With DFT-r2SCAN, we obtain for Fe substituting for Ga (site 1 of 6) in InGa6P3As4 (R3m) (1 in 18) a net μ_spin per cell of 5 μB and a highest spin moment of any atom of 3.606 μB.
With DFT (LDA), we obtain for cobalt at the gallium position in CaGaAlS₄ (No. 15) (1 in every 6 substituted) a net μ_spin per cell of 4 μB and a highest spin moment of any atom of 2.407 μB.
With r2SCAN+D3(BJ), we obtain for phosphorus at the selenium position (site 1 of 2) in BaGa₂Se₄ (No. 66) (1 in every 16 substituted) a net μ_spin per cell of 1 μB and a highest spin moment of any atom of 0.449 μB.
Calculations on a neutral sulfur vacancy defect in nickel(II) sulfate (NiSO₄) (No. 63) (48-site supercell) with DFT-r2SCAN (remark: not the ground state; doubtful) yield a net μ_spin per cell of 16 μB.
With DFT-r2SCAN, we obtain for iodine at the chlorine position in Eu₂H₃Cl (No. 164) (1 in every 4 substituted) a net μ_spin per cell of 56 μB and a highest spin moment of any atom of 6.767 μB.
Calculations on arsenic at the carbon position (site 2 of 2) in Y₂C₃N₆ (No. 12) (1 in every 9 substituted) with DFT-r2SCAN yield a net μ_spin per cell of 1 μB and a highest spin moment of any atom of 0.271 μB.
Calculations on phosphorus at the oxygen position (site 2 of 3) in Mn₄SnO₈ (No. 12) (1 in every 16 substituted) with DFT-PBEsol (remark: not the ground state; doubtful: the moment doesn't fit the electron count, so bands are partly filled on this k-mesh) yield a net μ_spin per cell of 32.5 μB and a highest spin moment of any atom of 4.171 μB.
Calculations on a neutral oxygen vacancy defect in plutonium(III) oxysulfide (Pu₂O₂S) (No. 164) (30-site supercell) with DFT-PBEsol yield a net μ_spin per cell of 62 μB and a highest spin moment of any atom of 4.298 μB.
Calculations on Ir substituting for Si (site 2 of 3) in 6H-SiC (P63mc) (1 in 24) with DFT-PBEsol (remark: doubtful) yield a net μ_spin per cell of 0.500 μB and a highest spin moment of any atom of 0.115 μB.
With r2SCAN+D3(BJ), we obtain for Zn substituting for In in InGaSeTe (P63mc) (1 in 8) (remark: doubtful: the moment doesn't fit the electron count, so bands are partly filled on this k-mesh) a net μ_spin per cell of 0.556 μB and a highest spin moment of any atom of 0.034 μB.
Calculations on Mg substituting for Al in YAlGeO5 (Pbam) (1 in 4) with AM05 yield a net μ_spin per cell of 1 μB and a highest spin moment of any atom of 0.364 μB.
Calculations on a neutral chlorine vacancy defect in dicesium uranyl tetrachloride (Cs₂UO₂Cl₄) (No. 12) (36-site supercell) with PBEsol+U yield a net μ_spin per cell of 1 μB and a highest spin moment of any atom of 0.691 μB.
Calculations on hafnium at the zinc position in chalcopyrite zinc silicon phosphide (1 in every 8 substituted) with TPSS (remark: doubtful) yield a net μ_spin per cell of 0.316 μB and a highest spin moment of any atom of 0.119 μB.
Calculations on selenium at the bromine position (next to 2 K and 2 Sr) in KSrBr₃ (No. 63) (1 in every 18 substituted) with DFT-PBEsol yield a net μ_spin per cell of 1 μB and a highest spin moment of any atom of 0.709 μB.
Calculations on indium at the strontium position (10-fold site) in palmierite-type strontium orthovanadate (doped with 16.7% indium) with DFT-r2SCAN (remark: doubtful: the moment doesn't fit the electron count, so bands are partly filled on this k-mesh) yield a net μ_spin per cell of 0.875 μB and a highest spin moment of any atom of 0.238 μB.
With SCAN+rVV10, we obtain for cadmium at the niobium position in lithium niobite (LiNbO₂) (No. 194) (1 in every 8 substituted) (remark: doubtful: the moment doesn't fit the electron count, so bands are partly filled on this k-mesh) a net μ_spin per cell of 1.319 μB and a highest spin moment of any atom of 0.258 μB.
Calculations on phosphorus at the sulfur position (site 5 of 8) in TiSnPt₂S₈ (No. 156) (1 in every 32 substituted) with r2SCAN+rVV10 (remark: doubtful) yield a net μ_spin per cell of 0.125 μB and a highest spin moment of any atom of 0.023 μB.
Calculations on a neutral antimony-on-tellurium antisite (3-fold site) in a sheet of ordered BiSbSe₁.₅Te₁.₅ (20-site supercell) with DFT-PBEsol (remark: doubtful) yield a net μ_spin per cell of 0.291 μB and a highest spin moment of any atom of 0.040 μB.
With DFT (LDA), we obtain for carbon at the nitrogen position (next to 6 Al) in YSc₂Al₃N₆ (No. 164) (1 in every 24 substituted) a net μ_spin per cell of 0.952 μB and a highest spin moment of any atom of 0.244 μB.
Calculations on zinc at the copper position in orthorhombic copper germanate (1 in every 6 substituted) with DFT-r2SCAN (remark: not the ground state) yield a net μ_spin per cell of 5 μB and a highest spin moment of any atom of 0.711 μB.
With DFT (LDA), we obtain for bismuth at the tellurium position (site 2 of 2) in CaIn₂Te₄ (No. 66) (1 in every 16 substituted) a net μ_spin per cell of 1 μB and a highest spin moment of any atom of 0.643 μB.
With Hartree-Fock, we obtain for zirconium at the aluminum position in monoclinic aluminum niobate (1 in every 6 substituted) a net μ_spin per cell of 1 μB and a highest spin moment of any atom of 0.506 μB.
Calculations on hafnium at the uranium position in UWB₄ (No. 65) (1 in every 4 substituted) with DFT (LDA) (remark: doubtful) yield a net μ_spin per cell of 0.000 μB.
With BLYP, we obtain for Hf substituting for La in LaY3O6 (R3) (1 in 4) a net μ_spin per cell of 1 μB and a highest spin moment of any atom of 0.323 μB.